First-principles data

compound  symmetry  method  remark  result
perovskite holmium scandium oxide (121)  -  band alignment in G0W0 (on r2SCAN's bands)  4f levels left out  G0W0 ionization potential of the most stable surface 8.01 eV; EA (G0W0, most stable surface) 0.79 eV
ordered Mg0.2Hg0.4Cd0.4Te (001)  I-4m2, No. 119  band alignment in G0W0 (on r2SCAN's bands)  -  G0W0 ionization potential of the most stable surface 5.88 eV; electron affinity χ at the G_0W_0 level 4.70 eV